First-principles data

Si40O40N18C10H14 model of amorphous SiOCN with 11 at.% hydrogen, reaction Si-C + HCl → Si-Cl + H-C of one molecule with one Si-C bond, reacting bond Si–C, d = 2.03 Å, one site picked for a low TS, attacked Si: 1 O, 1 N, 2 C neighbours, leaving C: 4 Si neighbours at 99°, 115°, 116° to the bond
functional: PBE0-D3(BJ) on r2SCAN+rVV10 geometries
remark: not checked against measurements; the glass is a bond-switching model
initial-state energy (molecule next to the bond) referenced to the free gas and the bare glass: -0.57 eV